{"formula": "CH3CH2CH2CH/Rh(100)", "xc": "optB88-vdW//rev-vdW-DF2", "remark": "the same calculation in rev-vdW-DF2 missed its lab check", "formation energy w.r.t. CH4(g) + H2(g) [eV]": 2.17}